Computed values

Ba3Ga2Sb4 (space group C2/c) by r2SCAN + SOC → magnitude of the valence-band spin splitting 0.00 meV, valence-band spin-splitting coefficient α 0.00 eV Å, magnitude of the conduction-band spin splitting 0.00 meV, k-linear conduction-band spin-splitting coefficient 0.00 eV Å
Rb₆BiSb (space group P6̄m2, hexagonal) by r2SCAN+rVV10 → cell volume per atom 49.1 Å3/atom